Simulation summary

1. tetragonal PH4I (space group P4/nmm, #129), Sn_P center, 1/8 substitution: r2SCAN+D3(BJ) unit cell dimension a 6.306 Å, c-axis length 4.689 Å, average bond length at the dopant site (4 nearest neighbors) 1.722 Å, volumetric strain based on volume per atom 2.970 %
2. Ga2B5N6P (space group R3m), C substituting for N (site 1 of 6), 4.17% C: r2SCAN meta-GGA N(E) within ~0.4 eV of EF 0.018 states/eV per atom
3. cubic ScAuZnIn (space group F-43m, #216), (110) facet, 7.0-Å-thick slab: optB88-vdW workfunction 4.40 eV
4. A15 Nb3Pt (space group Pm-3n, #223), Lu_Pt center, 1/8 substitution: GGA-PBEsol ΔE_sub 2.83 eV
5. La2SnSe5, slab model of the (100) surface, ≈12-Å-thick layer with the outermost Se substituted by S, indices in the ordered crystal's lattice basis: GGA-PBEsol average nearest-neighbor distance ⟨dNN⟩ 2.793 Å, distance between the outermost atomic planes 10.75 Å, dNN between a substituted site and the rest of the film 2.686 Å
6. orthorhombic CaCuSn (space group Pnma, #62), Pb_Sn center, 1/8 substitution: r2SCAN meta-GGA ΔE_sub 0.33 eV
7. RuRhZnSn (space group F-43m), (110) surface, 4.4 Å film: r2SCAN+rVV10 N(E) within ~0.2 eV of EF 1.234 states/eV per atom
8. SnSb2Te4 (space group R-3m), Hg substituting for Sb, 1 in 8: r2SCAN+rVV10 computed largest gap near EF 0.493 eV, computed energy gap between occupied and unoccupied states 0.000 eV
9. tetragonal Sc2Mn2CSi2 (space group I4/mmm, #139), Sc_i^0 center, 35 atoms/cell: r2SCAN meta-GGA (remark: doubtful) N(E) within ~0.4 eV of EF 0.631 states/eV per atom, total magnetic moment per cell 9.984 μ_B, largest atomic spin magnetic moment 1.156 μ_B
10. Cs2ZnCl5 (space group P4/mmm): r2SCAN meta-GGA N(E) within ~0.4 eV of EF 1.194 states/eV per atom
11. Ca2ScPd3, slab model of the (101) surface, ≈10-Å-thick layer with the outermost Ca substituted by Li, indices in the ordered crystal's lattice basis: r2SCAN meta-GGA workfunction 3.59 eV
12. SrCa5Se6 (space group C2/m), (010) surface, 18.9 Å film: r2SCAN+D3(BJ) surface energy 1.07 J m⁻²
13. wurtzite-stannite Cu2ZnSiS4, Au_Cu center, doped with 25% gold: M06 computed largest gap near EF 3.372 eV, computed energy gap between occupied and unoccupied states 3.372 eV [measured: undoped Cu2ZnSiS4 (orthorhombic, wurtzite-derived, Pmn21): band gap = 3.04 eV]
14. MnIr5, slab model of the (010) surface, ~11 Å thick: vdW-DF-cx magnetization M 0.31 μ_B/atom
15. WMo2Al8 (space group C2/m), Ga substituting for Al (next to 8 Al, 3 Mo and 1 W), 1 in 24: r2SCAN+SOC N(E) within ~0.4 eV of EF 0.176 states/eV per atom
16. tetragonal SnS (space group I4/m, #87): MS-PBEl computed energy band gap 1.42 eV [measured: SnS (orthorhombic, Pnma): band gap = 1.08 eV]